First-principles data

monoclinic Bi1 Cs1 Ge1 S4 (space group #14) by r2SCAN+rVV10 → formation energy -0.79 eV per atom
Y2(CN2)3 (space group C2/m) by r2SCANh → formation energy -0.94 eV per atom